- bare, unpassivated (001) surface of the monoclinic polymorph of HfO2, N atom (bonded to 3 Si) of intact adsorbed trisilylamine, coverage 0.95 per nm²: HSE06 ΔSCF on r²SCAN+rVV10 geometries (remark: its lab check passed, but had no case like this; the surface is metastable, as it has a lower form; at best metastable, as a reacted form is lower; a bond of the surface opens) core-level N 1s binding energy (from the vacuum level of the adsorbate-free surface, calibrated to one measured line) 403.36 eV
- clean β-Si3N4(0001) surface, surface N atom (bonded to 2 Si, and to Si of the adsorbate; 0.2 Å below the adsorbate-free surface's top heavy atom) beside intact adsorbed SiH2(NEt2)2, coverage 0.67 per nm²: r²SCAN ΔSCF on r²SCAN+rVV10 geometries (remark: its lab check passed, but had no case like this; the surface is metastable, as it has a lower form; partly dissociated, with a bond stretched by over 18%; at best metastable, as a reacted form is lower) core-level N 1s binding energy (from the vacuum level of the adsorbate-free surface, calibrated to one measured line) 403.12 eV, core-level N 1s binding-energy shift (relative to the substrate's own line) 0.49 eV, initial-state part of the N 1s shift (relative to the substrate's own line) 0.47 eV, final-state (screening) part of the N 1s shift (relative to the substrate's own line) 0.02 eV
- (10-10)-oriented AlN whose outermost Al atoms each carry one NH2 and whose outermost N atoms each carry one H, N atom (in CH6AlN2; bonded to 2 H and N; accepting an H bond from N) of the adsorbed product of the step N-AlMe2* + N2H4 → N-AlMe(NHNH2)* + CH4 (earlier: AlMe3 monomer binds at N-H and loses Me as CH4), coverage 1.08 per nm²: HSE06 ΔSCF on r²SCAN+rVV10 geometries (remark: its lab check passed, but had no case like this; the product may have lower forms) core-level N 1s binding energy (from the vacuum level of the adsorbate-free surface, calibrated to one measured line) 404.14 eV, core-level N 1s binding-energy shift (relative to the substrate's own line) 3.20 eV
- SiO2(101) (α-cristobalite, single SiOH: 4.9 nm⁻²), N atom (in C12H31GaN3; bonded to 2 C and Ga) of reacted Ga(NEt2)3 (turned into C12H31GaN3 (with H from the slab, on O)), coverage 0.61 per nm²: PBEsol ΔSCF on r²SCAN+rVV10 geometries (remark: its lab check passed, but had no case like this; other products may be lower) core-level N 1s binding energy (from the vacuum level of the adsorbate-free surface, calibrated to one measured line) 403.25 eV